Computed values

Within r2SCAN meta-GGA, KBa3Sr4Ir4Ta4O24 (space group P-43m) is found to have a bulk modulus of 195 GPa.
TlLuO2 (space group R-3m) was studied in r2SCAN meta-GGA, where its bulk modulus equals 101 GPa.
Y3Hf4N8 (space group R-3m) was studied in r2SCAN meta-GGA, where its bulk modulus equals 202 GPa.
LiYMgN2 (space group P3m1) was studied in r2SCAN meta-GGA, where its bulk modulus equals 133 GPa.
Zn3Re4Si5O6N10 (space group Cm) (ISPIN = 1) was studied in r2SCAN meta-GGA, where its bulk modulus equals 232 GPa.
Within r2SCAN meta-GGA, SrCaTi2O6 (space group Pmc2_1) is found to have a bulk modulus of 157 GPa.
Within r2SCAN+rVV10, CsY3Te4 (space group R3m) is found to have a bulk modulus of 43 GPa.
Hf3ZrO8 (space group P1) was studied in r2SCAN meta-GGA, where its bulk modulus equals 202 GPa.
K3NbTeS3 (space group P1) was studied in r2SCAN+rVV10, where its bulk modulus equals 19 GPa.
Within r2SCAN meta-GGA, XA-type Fe2CoSi is found to have a bulk modulus of 218 GPa.
Hf2SbAs (space group P63/mmc) was studied in r2SCAN meta-GGA, where its bulk modulus equals 121 GPa.
Ti4GaN2 (space group Cmcm) was studied in r2SCAN meta-GGA, where its bulk modulus equals 195 GPa.